Within DFT (r2SCAN), Li on Al's site next to Li on Al's site in wurtzite AlN (space group P63mc) (in its lowest form at each charge) (remark: the spin is unsure; not checked against measurements) is found to have a relaxation volume (charge -1, Fermi level at the valence band top) of 8.8 Å³, a relaxation volume (charge -1, Fermi level at the conduction band bottom) of 2.0 Å³, a slope of the formation energy with tensile biaxial strain in the (001) plane (charge -1, Fermi level at the valence band top) of -241 meV/%, a slope of the formation energy with tensile strain under uniaxial stress along [100] (charge -1, Fermi level at the valence band top, minimum over orientations) of -147 meV/% and a slope of the formation energy with tensile strain under uniaxial stress along [100] (charge -1, Fermi level at the valence band top, maximum over orientations) of 30 meV/%.
Within hybrid DFT (HSE06), a P_{N}-Ca_{Ga} pair in alpha-gallium nitride (in its lowest form at each charge) (remark: not checked against measurements) is found to have a relaxation volume (charge +1, Fermi level at the valence band top) of 24.2 Å³, a relaxation volume (charge +1, Fermi level at the conduction band bottom) of 30.3 Å³, a slope of the formation energy with tensile biaxial strain in the (001) plane (charge +1, Fermi level at the valence band top) of -437 meV/%, a slope of the formation energy with tensile strain under uniaxial stress along [100] (charge +1, Fermi level at the valence band top, minimum over orientations) of -241 meV/% and a slope of the formation energy with tensile strain under uniaxial stress along [100] (charge +1, Fermi level at the valence band top, maximum over orientations) of -29 meV/%.
A V_{Sc}-F_{i} pair in scandium trialuminide (Al3Sc) (space group Pm-3m) was studied in DFT (r2SCAN), where its relaxation volume (216-site supercell) equals 2.4 Å³, its distance from the defect atom to the nearest Al atom equals 1.92 Å, its distance from the F defect atom to the center of the vacant site equals 1.61 Å and its Bader charge of the F defect atom equals -1.10 e.
Within DFT (PBEsol), the Au_{i} defect in sinoite (disilicon dinitride oxide) (in the lowest form on its migration path) (remark: not checked against measurements) is found to have a relaxation volume (charge +1, Fermi level at the valence band top) of -0.9 Å³ and a relaxation volume (charge +1, Fermi level at the conduction band bottom) of 9.5 Å³.
Within hybrid DFT (HSE06), a F_{i}-Sr_{Zr} pair in monoclinic zirconia (space group P21/c) (in its lowest form at each charge) (remark: not checked against measurements) is found to have a relaxation volume (charge -3, Fermi level at the valence band top) of 15.0 Å³, a relaxation volume (charge -3, Fermi level at the conduction band bottom) of 16.7 Å³, a slope of the formation energy with tensile biaxial strain in the (001) plane (charge -3, Fermi level at the valence band top) of -315 meV/% and a slope of the formation energy with tensile strain under uniaxial stress along [100] (charge -3, Fermi level at the valence band top) of -139 meV/%.
Sc on B's site in cubic BAs (space group F-43m) (in its lowest form at each charge) was studied in hybrid DFT (HSE06) (remark: not checked against measurements), where its relaxation volume (charge +1, Fermi level at the valence band top) equals 20.1 Å³, its relaxation volume (charge +1, Fermi level at the conduction band bottom) equals 19.0 Å³, its slope of the formation energy with tensile biaxial strain in the (001) plane (charge +1, Fermi level at the valence band top) equals -278 meV/%, its slope of the formation energy with tensile strain under uniaxial stress along [110] (charge +1, Fermi level at the valence band top, minimum over orientations) equals -190 meV/% and its slope of the formation energy with tensile strain under uniaxial stress along [110] (charge +1, Fermi level at the valence band top, maximum over orientations) equals -83 meV/%.
A V_{In}-Mg_{In} pair in bixbyite indium oxide (in its lowest form at each charge) was studied in DFT (r2SCAN) (remark: not checked against measurements), where its relaxation volume (charge 0) equals -1.0 Å³.
C on Si's site next to vanadium (V, which isn't a vacancy) on Si's site in 4H-SiC (space group P63mc) (in its lowest form at each charge) was studied in hybrid DFT (HSE06) (remark: not checked against measurements), where its relaxation volume (charge +1, Fermi level at the valence band top) equals -8.3 Å³, its relaxation volume (charge +1, Fermi level at the conduction band bottom) equals -7.9 Å³, its slope of the formation energy with tensile biaxial strain in the (001) plane (charge +1, Fermi level at the valence band top) equals 196 meV/% and its slope of the formation energy with tensile strain under uniaxial stress along [100] (charge +1, Fermi level at the valence band top) equals 77 meV/%.
A Zn_{i}-Cu_{Zn} pair in wurtzite zinc oxide (in its lowest form at each charge) was studied in hybrid DFT (HSE06) (remark: not checked against measurements), where its relaxation volume (charge +1, Fermi level at the valence band top) equals 16.2 Å³, its relaxation volume (charge +1, Fermi level at the conduction band bottom) equals 18.8 Å³, its slope of the formation energy with tensile biaxial strain in the (001) plane (charge +1, Fermi level at the valence band top) equals -137 meV/%, its slope of the formation energy with tensile strain under uniaxial stress along [100] (charge +1, Fermi level at the valence band top, minimum over orientations) equals -44 meV/% and its slope of the formation energy with tensile strain under uniaxial stress along [100] (charge +1, Fermi level at the valence band top, maximum over orientations) equals -28 meV/%.
B bound to the Au vacancy in purple plague (AuAl2) (space group Fm-3m) (B next to 8 Al) was studied in DFT (r2SCAN) (remark: rough, from a coarse k-mesh), where its relaxation volume equals -16.8 Å³.
Within DFT (r2SCAN), a Ta_{Hf}-N_{O} pair in m-hafnium oxide (in its lowest form at each charge) (remark: not checked against measurements) is found to have a relaxation volume (charge -1, Fermi level at the valence band top) of 1.2 Å³ and a relaxation volume (charge -1, Fermi level at the conduction band bottom) of 0.4 Å³.
Within hybrid DFT (HSE06), a Zn_{Si}-Sb_{Si} pair in diamond cubic silicon (in its lowest form at each charge) is found to have a relaxation volume (charge 0) of 13.9 Å³, a slope of the formation energy with tensile biaxial strain in the (001) plane (charge 0, minimum over orientations) of -125 meV/%, a slope of the formation energy with tensile biaxial strain in the (001) plane (charge 0, maximum over orientations) of -97 meV/%, a slope of the formation energy with tensile strain under uniaxial stress along [110] (charge 0, minimum over orientations) of -83 meV/% and a slope of the formation energy with tensile strain under uniaxial stress along [110] (charge 0, maximum over orientations) of -22 meV/%.
Within DFT (r2SCAN), a Ta_{Hf}-Mg_{Hf} pair in ordered Hf0.5Zr0.5O2 (space group Pc) (an ordered alloy, in its lowest form at each charge) (remark: not checked against measurements) is found to have a relaxation volume (charge 0) of -2.3 Å³.
Within hybrid DFT (HSE06), a Zr_{Al}-Mg_{Al} pair in alpha-alumina (space group R-3c) (in its lowest form at each charge) (remark: not checked against measurements) is found to have a relaxation volume (charge -1, Fermi level at the valence band top) of 16.8 Å³ and a relaxation volume (charge -1, Fermi level at the conduction band bottom) of 8.6 Å³.
Within DFT (r2SCAN), the Ga_{i} defect in bixbyite scandium oxide (in the lowest form on its migration path) (remark: not checked against measurements) is found to have a relaxation volume (charge +3, Fermi level at the valence band top) of 8.7 Å³ and a relaxation volume (charge +3, Fermi level at the conduction band bottom) of 12.7 Å³.
Within HSEsol, a Mg_{Si}-Mg_{Si} pair in quartz (silica) (space group P3221) (in its lowest form at each charge) (remark: depends on the cell's size; not checked against measurements) is found to have a relaxation volume (charge 0) of 21.8 Å³, a slope of the formation energy with tensile biaxial strain in the (001) plane (charge 0) of -72 meV/%, a slope of the formation energy with tensile strain under uniaxial stress along [100] (charge 0, minimum over orientations) of -82 meV/% and a slope of the formation energy with tensile strain under uniaxial stress along [100] (charge 0, maximum over orientations) of 40 meV/%.
The He_{i} defect in rhodium aluminide (RhAl) (space group Pm-3m) (most stable site, He next to 1 Al and 1 Rh) was studied in DFT (r2SCAN) (remark: rough, from a coarse k-mesh), where its relaxation volume equals 9.9 Å³.
Within DFT (r2SCAN), a V_{Al}-Ge_{Al} pair in cubic aluminum arsenide (in the lowest form on its migration path) (remark: not checked against measurements) is found to have a relaxation volume (charge -2, Fermi level at the valence band top) of -10.9 Å³ and a relaxation volume (charge -2, Fermi level at the conduction band bottom) of -4.6 Å³.
Within DFT (r2SCAN), the Br_{i} defect in platinum dialuminide (PtAl2) (space group Fm-3m) (most stable site, Br takes a site of Pt and pushes that atom out, Br next to 8 Al and 1 Pt, host Pt displaced off the lattice sites) (remark: rough, from a coarse k-mesh) is found to have a relaxation volume of 22.3 Å³.
A P_{Si}-Al_{Si} pair in zircon (ZrSiO4) (in its lowest form at each charge) was studied in hybrid DFT (HSE06) (remark: not checked against measurements), where its relaxation volume (charge +1, Fermi level at the valence band top) equals 3.6 Å³ and its relaxation volume (charge +1, Fermi level at the conduction band bottom) equals 8.0 Å³.
The Mn_{Al} defect in rhombohedral lanthanum aluminate (in its lowest form at each charge) was studied in DD-r²SCAN (remark: rough, as the host's stress is far from linear; not checked against measurements), where its relaxation volume (charge +1, Fermi level at the valence band top) equals 0.9 Å³ and its relaxation volume (charge +1, Fermi level at the conduction band bottom) equals -0.5 Å³.
F migration by the interstitial mechanism in Ta5N6 (space group P63/mcm) (at the highest saddle for diffusion along [001], F next to 3 Ta and 6 N) was studied in DFT (r2SCAN) (remark: the real crystal is probably full of vacancies, unlike this ideal one; rough, from a coarse k-mesh), where its relaxation volume equals 11.2 Å³.
The Sn_{P} defect in zincblende gallium phosphide (space group F-43m) (in its lowest form at each charge) was studied in DFT (r2SCAN) (remark: the spin is unsure; not checked against measurements), where its relaxation volume (charge +1, Fermi level at the valence band top) equals 16.4 Å³, its relaxation volume (charge +1, Fermi level at the conduction band bottom) equals 13.3 Å³, its slope of the formation energy with tensile biaxial strain in the (001) plane (charge +1, Fermi level at the valence band top) equals -103 meV/%, its slope of the formation energy with tensile strain under uniaxial stress along [110] (charge +1, Fermi level at the valence band top, minimum over orientations) equals -74 meV/% and its slope of the formation energy with tensile strain under uniaxial stress along [110] (charge +1, Fermi level at the valence band top, maximum over orientations) equals -28 meV/%.
Cl bound to the Al vacancy in AlTi2N (space group P63/mmc) (Cl next to 3 Ti) was studied in DFT (r2SCAN) (remark: rough, from a coarse k-mesh), where its relaxation volume equals 4.0 Å³.